Simulation summary

Crystal	Symmetry	System	Functional	Remark	⁶⁹Ga isotropic hyperfine coupling [MHz]	b(⁶⁹Ga) (axial hf term, A∥ = a + 2b) [MHz]
wurtzite GaN	P63mc	Mn on Ga's site next to interstitial F, charge -1, spin 2, about Cs symmetry, nucleus: Ga with 4 N at 1.89 to 1.96 Å, 3.22 Å from the atom with the most spin, mean of 2 alike	DFT-HSE06	the isotropic part lacks core polarization	9.28	0.68